DFT results

α-cristobalite SiO2(101) with 4.9 single silanols per nm², reaction O-AlMe(OiPr)* + H2O + H2O → O-Al(OH)(OiPr)* + CH4 + H2O (co-reactant's ligand exchange; following O-H* + AlMe2(OiPr) → O-AlMe(OiPr)* + CH4; the grafted Al is bonded to one O and one OH of the surface), 1.63 nm² cell
functional: r2SCAN+rVV10
remark: not checked against measurements
joint adsorption energy of the two molecules in the pre-reaction state, bound if negative: -1.66 eV
energy of the separated products relative to the separated reactants: -1.42 eV
energy change from the separated reactants to the separated products, at the energetically preferred site found: -1.51 eV
reaction energy to the adsorbed product state, referenced to the separated reactants, before desorption: -2.18 eV
total desorption energy of the two gaseous products: 0.76 eV